Computed values

Formula  System  Theory  Remark  Work function φ [eV]
Zr2VS4Te2  point defect Cl_Te (next to 2 V and 1 Zr) in a sheet, 1/6 substitution  HSE06 hybrid DFT  doubtful: the k-mesh, or the interpolation on it, may be too coarse  6.02